DFT results

breakup of free CO(OH)2⁺ into the OH⁺ fragment ion and its neutral partner HOCO, parent molecule: carbonic acid / ωB97M-V//ωB97X-D3(BJ) (remark: not checked against measurements) / fragmentation energy at 0 K 6.73 eV
TiN(100) (clean surface), Zr atom (bonded to 4 N, and to N of the surface) of intact adsorbed Zr(NMe2)4, at a coverage of 0.86/nm² / r²SCAN ΔSCF on r²SCAN+rVV10 geometries (remark: its lab check passed, but had no case like this; its calibration, in a metal, may not carry over; less sure for a transition metal in a compound) / zirconium 3d5/2 electron binding energy below the Fermi level after calibration against a single experimental peak 180.46 eV
methylated amorphous SiO2 with 2.8 × 10¹⁴ Si-CH3/cm² and 1.4 × 10¹⁴ OH/cm² (SiOCH model), reaction Mo(MeCp)(CO)2(NO) → Mo(MeCp)(CO)(NO)* + CO (Mo(MeCp)(CO)2(NO) = dicarbonyl(methylcyclopentadienyl)(nitrosyl)molybdenum), surface cell area 1.45 nm², p = 10 Pa / transition-state theory on ωB97M-V//r²SCAN+rVV10 (remark: r2SCAN+rVV10 missed its lab check on sticking probabilities; from a constrained structure, not a true saddle; one patch of a glass that a learned potential made; the slab may have a lower form; with estimated vibrations) / log10 of the rate constant from the adsorbed state in s⁻¹ at 250 °C -4.1
gas-phase reaction SiF3(NEtMe) → SiF3(NHMe) + C2H4 / transition-state theory on PBE0-D3(BJ) (remark: not checked against measurements) / log10 k∞ (s⁻¹) at 200 °C -20.3 / log10 k∞ (s⁻¹) at 300 °C -14.3 / log10 k∞ (s⁻¹) at 400 °C -10.2
amorphous mixed oxide of indium, gallium and zinc in the atomic proportions 1:2:1, O atom (neighbours Ga at 1.82 Å (which has 4 O), Ga at 1.89 Å (5 O), In at 2.09 Å (5 O); 2.66 Å from the defect) at an O vacancy (charge 0; the missing O was bonded to 1 In, 2 Ga and 1 Zn; nearest metals Ga at 1.6 Å, In at 1.7 Å, Ga at 2.5 Å, Zn at 2.6 Å and In at 3.8 Å), spectrum broadened by 1 eV, photon energies calibrated using the experimental ZnO peak / r²SCAN with a full core hole (remark: not checked against measurements; a learned potential made the glass) / oxygen K-edge photoabsorption cross section at peak 1 of 2 1.03 Mb / cross section at the 2nd of 2 maxima in the O K-edge NEXAFS 0.80 Mb
reaction in water of the OH⁻ anion with the silicon nitride model compound Si(NHSiH3)2(NH2)-NH2 to break the Si–N bond, 3 added explicit waters, c(etchant) = 1 mol/L, along the associative path / ωB97M-V/C-PCM//B3LYP-D4 (remark: this method missed its lab check) / ΔG of the reactant complex vs. separated reactants (25 °C) 34.5 kJ mol⁻¹ / Gibbs energy of activation Δ‡G for TS1 measured from the isolated reactants (formation of the Si-O bond, 25 °C) 61.6 kJ mol⁻¹ / Gibbs free energy of the first intermediate (adduct) relative to the separated reactants at 25 °C 38.4 kJ mol⁻¹ / ΔG of the second intermediate vs. separated reactants (adduct, 25 °C) 16.2 kJ mol⁻¹ / ΔG of the product complex vs. separated reactants (25 °C) -37.8 kJ mol⁻¹
OH- and NH-terminated β-Si3N4(0001) (6.0 OH/nm², 6.0 NH/nm²), reaction O-H* + Hf(MeCp)2Me2 → O-Hf(MeCp)Me2* + MeCpH (Hf(MeCp)2Me2 = dimethylbis(methylcyclopentadienyl)hafnium), lateral cell area: 1.50 nm² / optB88-vdW//r²SCAN+rVV10 (remark: r2SCAN+rVV10 missed its lab check on barriers; a lower path may exist; the slab has a lower form) / Ea from the adsorbed state 1.55 eV / ΔE‡ relative to the separated reactants 0.63 eV
gaseous TaO2(OH), name: hydroxodioxotantalum / binary-encounter-Bethe (BEB) theory on Hartree-Fock orbitals with an ωB97M-V threshold (remark: not checked against measurements; Hartree-Fock's electronic state may differ from DFT's) / total electron ionization cross section at 12 eV 0.131 Å² / total electron ionization cross section at 15 eV 0.758 Å² / total electron ionization cross section at 20 eV 2.55 Å² / total electron ionization cross section at 30 eV 5.18 Å² / total electron ionization cross section at 50 eV 7.60 Å² / total electron ionization cross section at 70 eV 8.45 Å²
a-HfO2 slab with 6.7 surface OH per nm², reaction [C5H7O2]* + HfCp2Cl2 → Cl* + [C5H7O2]Hf(C5H5)2Cl* (HfCp2Cl2 = dichlorobis(cyclopentadienyl)hafnium) at a full inhibitor layer of acetylacetone (enol) (bound by Hacac + OH* → C5H7O2* + H2O; 3.3 per nm²), surface cell area 1.19 nm², p = 10 Pa / transition-state theory on r²SCAN+rVV10 (remark: not checked against measurements; from a constrained structure, not a true saddle; one patch of a glass that a learned potential made; with estimated vibrations) / Arrhenius Ea of the reaction from the adsorbed state at 250 °C 2.13 eV / log10 of the prefactor of the reaction from the adsorbed state in s⁻¹ at 250 °C 13.4 / log10 of the rate constant from the adsorbed state in s⁻¹ at 250 °C -7.2 / log10 kr (reverse reaction, kr in s⁻¹) at 250 °C -1.3 / log10 of the site-normalized forward reaction rate in s⁻¹ at 250 °C, treating the reaction as irreversible -15.2
gas-phase dissociation BEt2 → BEt + C2H5 / CCSD(T)//ωB97X-D3(BJ) (remark: not checked against measurements) / bond cleavage energy at 0 K 2.96 eV
bare (100)-oriented silicon surface with asymmetric dimers in a primitive (2×2) pattern, C atom (bonded to 3 H and Si; one of 3 alike) of intact adsorbed SiMe3Cl, at a coverage of 0.85/nm² / HSE06 ΔSCF on r²SCAN+rVV10 geometries (remark: not checked against measurements; at best metastable, as a reacted form is lower) / C 1s core-electron binding energy shift (ΔCEBE) from the C site with 3 H and one Si as bonded neighbours in an isolated SiMe3Cl molecule -0.30 eV
scission of NH3* into NH2* and H* on γ-TiAl(110) terminated by Al / rev-vdW-DF2 (remark: this method missed its lab check) / activation energy from the adsorbed reactant 0.91 eV / apparent activation barrier, referenced to the gas-phase reactant 0.04 eV
reaction NH* + O* → OH* + N* on Si-terminated C49-TiSi2(021) (axes a < c < b) / RPBE//rev-vdW-DF2 (remark: not checked against measurements) / ΔEr (each adsorbed species calculated separately) 0.29 eV
Ta substituting for Mo in free-standing monolayer 2H-MoTe2 / rev-vdW-DF2 (remark: such values missed their lab check) / acceptor ionization energy (0/1-) 0.35 eV / (0/1-) level's depth below the conduction band minimum 0.76 eV / (0/-1) charge transition level relative to the vacuum level -4.73 eV
unsupported (101) nanosheet comprising 6 cationic layers of t-HfO2 (P42/nmc), indexed on a 3.6 × 3.6 × 5.2 Å cell, bare, doped with 1 La for Hf and 1 F for O per 45 Å² cell, dopants in the second cation layer / r²SCAN+rVV10 (remark: not checked against measurements; the doped film is only metastable) / d_min(La–F) 3.18 Å / mean per-bond change in bond vector at large distances from the dopants 0.02 Å
gas-phase reaction Al(C2H5)2Cp → AlCp + CH3CH2CH2CH3 / RPBE//PBE0-D3(BJ) (remark: not checked against measurements) / heat of reaction, ΔH, at 298 K -16.5 kJ mol⁻¹